[DFT (r2SCAN)] MnHg2In4Sn2 (space group P2/m, no. 10): mass per unit volume = 8.36 g/cm³, energy above the convex hull of competing phases = 39 meV atom⁻¹, crystal binding energy relative to isolated atoms = 2.24 eV per atom, density of states at the Fermi energy = 0.42 per eV per atom
[DFT (r2SCAN)] Sr6Sn2N (space group Fm-3m): mass per unit volume = 4.38 g/cm³, energy above the convex hull of competing phases = -21 meV atom⁻¹, crystal binding energy relative to isolated atoms = 3.21 eV per atom
[DFT (r2SCAN)] CdInPS (space group Pmm2, no. 25): mass per unit volume = 4.69 g/cm³, energy above the convex hull of competing phases = 60 meV atom⁻¹, crystal binding energy relative to isolated atoms = 2.99 eV per atom
[DFT (r2SCAN)] wurtzite GeSi (space group P63mc): mass per unit volume = 3.93 g/cm³, energy above the convex hull of competing phases = 28 meV atom⁻¹, crystal binding energy relative to isolated atoms = 4.25 eV per atom
[r²SCAN+rVV10] LuTe (space group P63/mmc): mass per unit volume = 9.26 g/cm³, energy above the convex hull of competing phases = 15 meV atom⁻¹, crystal binding energy relative to isolated atoms = 4.86 eV per atom, density of states at the Fermi energy = 0.63 per eV per atom
[DFT (r2SCAN)] La2Pd10PtGa3Th4O10 (space group Cmcm): mass per unit volume = 9.96 g/cm³, energy above the convex hull of competing phases = 68 meV atom⁻¹, crystal binding energy relative to isolated atoms = 6.15 eV per atom, density of states at the Fermi energy = 0.21 per eV per atom
[DFT (r2SCAN)] MgAl2S4 (space group Imma, no. 74): mass per unit volume = 2.63 g/cm³, energy above the convex hull of competing phases = 45 meV atom⁻¹, crystal binding energy relative to isolated atoms = 4.31 eV per atom
[DFT (r2SCAN)] MgWSiN4 (space group R3, no. 146), ISPIN = 1: mass per unit volume = 5.21 g/cm³, crystal binding energy relative to isolated atoms = 5.71 eV per atom
[DFT (r2SCAN)] CsTi4Ge4Te4 (space group Cmmm, no. 65): mass per unit volume = 5.54 g/cm³, energy above the convex hull of competing phases = 12 meV atom⁻¹, crystal binding energy relative to isolated atoms = 4.12 eV per atom, density of states at the Fermi energy = 0.37 per eV per atom
[DFT (r2SCAN)] AgGaSnSiP4 (space group I-4): mass per unit volume = 4.34 g/cm³, crystal binding energy relative to isolated atoms = 3.57 eV per atom
[DFT (r2SCAN)] KBa2SiO4F (space group I4/mcm): mass per unit volume = 4.71 g/cm³, energy above the convex hull of competing phases = 44 meV atom⁻¹, crystal binding energy relative to isolated atoms = 5.55 eV per atom
[DFT (r2SCAN)] Si3N4 (space group R3c): mass per unit volume = 3.24 g/cm³, energy above the convex hull of competing phases = 160 meV atom⁻¹, crystal binding energy relative to isolated atoms = 5.86 eV per atom; vs lab value: Si3N4 (hexagonal): density 3180 kg/m³; Si3N4 (α, P31c): cohesive energy 3993.2 kJ/mol
[r²SCAN+rVV10] MgZr2N3 (space group Immm): mass per unit volume = 5.98 g/cm³, energy above the convex hull of competing phases = 19 meV atom⁻¹, crystal binding energy relative to isolated atoms = 6.49 eV per atom, density of states at the Fermi energy = 0.20 per eV per atom
[DFT (r2SCAN)] NiIrBe3 (space group I4mm): mass per unit volume = 9.66 g/cm³, energy above the convex hull of competing phases = 83 meV atom⁻¹, crystal binding energy relative to isolated atoms = 5.09 eV per atom, density of states at the Fermi energy = 0.30 per eV per atom
[DFT (r2SCAN)] K4RuGe (space group P4/nmm): mass per unit volume = 1.76 g/cm³, crystal binding energy relative to isolated atoms = 2.32 eV per atom, density of states at the Fermi energy = 0.67 per eV per atom
[SCAN] Sc3Os4Sn (space group Im-3m, no. 229): mass per unit volume = 13.01 g/cm³, density of states at the Fermi energy = 0.83 per eV per atom
[DFT (r2SCAN)] YMgGa6 (space group P4/mmm, no. 123): mass per unit volume = 5.55 g/cm³, crystal binding energy relative to isolated atoms = 3.07 eV per atom, density of states at the Fermi energy = 0.352 per eV per atom
[DFT (r2SCAN)] SiO2 (space group P-62c, no. 190): mass per unit volume = 1.77 g/cm³, energy above the convex hull of competing phases = 40 meV atom⁻¹; vs lab value: SiO2 (α): density 2.6 g/cm³
[r²SCAN+rVV10] Ge3Te4 (space group R-3m, no. 166): mass per unit volume = 6.34 g/cm³, energy above the convex hull of competing phases = 29 meV atom⁻¹, density of states at the Fermi energy = 0.61 per eV per atom
[r²SCAN+U] Ni4TaNb3Sb4O24 (space group P2): mass per unit volume = 6.41 g/cm³, energy above the convex hull of competing phases = 9 meV atom⁻¹
[r²SCAN+rVV10] BaCd2Zn2Se4S (space group P-4m2, no. 115): mass per unit volume = 5.47 g/cm³, energy above the convex hull of competing phases = 54 meV atom⁻¹, crystal binding energy relative to isolated atoms = 3.30 eV per atom
[DFT (r2SCAN)] Li2Ca3Sc4O8 (space group P-3m1, no. 164): mass per unit volume = 3.80 g/cm³, energy above the convex hull of competing phases = 129 meV atom⁻¹, crystal binding energy relative to isolated atoms = 5.76 eV per atom, density of states at the Fermi energy = 0.21 per eV per atom
[DFT (r2SCAN)] V6ON5 (space group P-62m, no. 189): mass per unit volume = 6.36 g/cm³, crystal binding energy relative to isolated atoms = 6.05 eV per atom, density of states at the Fermi energy = 0.195 per eV per atom
[DFT (r2SCAN)] TlGdTi2O6 (space group Pmc21): mass per unit volume = 7.59 g/cm³, energy above the convex hull of competing phases = 69 meV atom⁻¹, crystal binding energy relative to isolated atoms = 6.28 eV per atom